Calculated properties

Calculations on a single iridium adatom on copper (100) subjected to 3% in-plane biaxial compression with r²SCAN+rVV10 yield a shortest adatom–Cu bond length at the saddle point of the hop with the lowest activation energy of 2.30 angstrom, a zTS − z_top(clean) for the lowest-barrier hop of 1.73 angstrom, a Bader charge at the saddle point of the lowest-barrier hop of -0.40 e and an abs(μ_spin) on the adatom (Hirshfeld, easiest-hop saddle) of 1.21 μB.